Calculated properties

Ag2TeS3 [Cc] by DFT (r2SCAN) => high-frequency dielectric constant ε∞ (r2SCAN) 8.94